Computed values

Q: What does PBE give for Li2Na3Ag3Se4 (space group Cm)?
A: The ⟨d⟩ from the Li site to its 11 NNs is 3.266 angstrom.